DFT results

Compound, Case, Theory, Remark, Result
HI adsorbed on the (110) facet of Mo3Si with Si as the terminating layer, -, RPBE//rev-vdW-DF2, "the same calculation in rev-vdW-DF2 missed its lab check; some starts fell apart, so it may be short-lived", adsorption energy E_ads (negative = bound) -0.03 eV
"MeCHO adsorbed on Si(100)-(2×1), with one OH and one H on each dimer, and every OH on the same side of the row", molecularly adsorbed at 0.85 per nm², rev-vdW-DF2//r2SCAN+rVV10, "not checked against measurements; at best metastable, as a reacted form is lower in r2SCAN+rVV10", adsorption energy (negative if bound) -0.57 eV